compound  case  functional  remark  point-charge polarization with formal ionic charges [μC/cm2]
perovskite superlattice with SrTiO₃ and BaTiO₃ layered parallel to the (001) plane  2 and 2 cation planes in turn, stress-free, space group Cm, pseudocubic axes a ≤ b  LDA  not checked against measurements; the cell is polar, so this may be a frozen ferroelectric's response; its symmetry isn't settled; omits the quantum motion that keeps real SrTiO3 non-polar  13.4